1. Hf3 N2 O3 (Cm), Se-for-N substitution (Se_N) (site 1 of 4), 1 in 8: GW (G0W0 from r2SCAN) (remark: doubtful) calculated max. energy gap near EF 1.388 eV
2. ordered Cd0.8Zn0.2Se0.4Te0.6 (C2): LDA calculated max. energy gap near EF 0.311 eV, calculated gap between the highest occupied and lowest unoccupied levels 0.311 eV